First-principles data

Q: What does HSE06@PBE give for HfSnPb₂O₆ (R3m, no. 160) ([112̄0] axis strained by -4.5%, remaining dimensions unchanged)?
A: The computed energy band gap is 3.97 eV.

Task: estimate the PBE result for rutile SnO₂ (P4₂/mnm, no. 136) ((001)-plane biaxial strain: +1.5%).
Answer: wavenumber of the lowest-lying optical phonon at the Brillouin zone centre (negative if imaginary) 120.9 cm⁻¹

Task: estimate the optB88-vdW result for Cu3In2AlO6 (C2/m) (+2% uniaxial strain along [100]).
Answer: average volume per atom 13.1 Å3/atom

Q: What does PBEsol give for InHg (R3̄m, no. 166) ((0001)-plane biaxial strain: -2.4%) (remark: without LO-TO splitting)?
A: The highest Γ-point phonon frequency is 135 cm⁻¹.

Task: estimate the PBE result for Al₃VO₆ (R3, no. 146) (-3% (0001) biaxial strain, out-of-plane dimension fixed) (remark: doubtful: the gap is so narrow that the bands may be crossed or inverted).
Answer: computed energy band gap 0.02 eV

Task: estimate the MACE-MPA-0 (machine-learned potential) result for Ga2AlPAs2 (Pm).
Answer: Debye temperature from elastic wave velocities 352.3 K

Task: estimate the r²SCAN result for TaZrCa₂O₆ (P4/mmm, no. 123).
Answer: ΔEf -3.23 eV/atom

Task: estimate the LDA result for a freestanding sheet of TiCoO₂Br₂ (uniaxially strained in-plane by +1%, normal to a shortest lattice vector) (remark: doubtful).
Answer: WF 5.51 eV

Q: What does SevenNet-0 (machine-learned potential) give for Al₂MnRu (P4/mmm, no. 123)?
A: The wavenumber of the lowest-lying optical phonon at the Brillouin zone centre (negative if imaginary) is 108.0 cm⁻¹.

Task: estimate the BLYP result for Al₃Cu₃Ni₂ (P4mm, no. 99) (at 5 GPa).
Answer: density of states N(E) averaged over approximately EF ± 0.2 eV 0.379 states/eV per atom

Q: What does MACE-MPA-0 (machine-learned potential) give for Fe3Co4Ni2Si3 (P-3m1) (remark: without LO-TO splitting)?
A: The highest Γ-point phonon frequency is 288 cm⁻¹.

Task: estimate the MACE-MPA-0 (machine-learned potential) result for Ru₃Sr₂BaO₉ (P4/mmm, no. 123) ((100)-plane biaxial strain: -1.6%).
Answer: elastic strain energy 4.575 meV per atom and mean in-plane stress σ∥ (positive = tensile) -3.652 GPa